Computed values

[RPBE//rev-vdW-DF2] CH3C(CH3)NC(CH3)O on Cu(111) (remark: the same calculation in rev-vdW-DF2 missed its lab check): adsorbate binding energy (negative = attractive) = 0.82 eV, reaction energy of formation from gaseous CH4, NH3, H2O and H2 = 7.20 eV
[HSE06-D3//r2SCAN+rVV10] Zr(NEtMe)4 adsorbed on fluorinated α-Al2O3(0001), with 15.3 bridging F per nm², adsorbed without dissociation, 0.73/nm² (remark: not checked against measurements): electronic adsorption energy ΔE_ads, exothermic negative = -0.90 eV